Task: estimate the DFT-PBEsol result for a neutral Si vacancy (site 3 of 4) in SnGeSi4 (P-3m1) (36-atom cell).
Answer: DOS within ~0.4 eV of E_F 0.198 states/eV per atom

Q: What does DFT-r2SCAN give for Ni substituting for Pt (site 2 of 2) in Pt3AuZn4 (P4/mmm) (1 in 12)?
A: The DOS within ~0.4 eV of E_F is 0.242 states/eV per atom.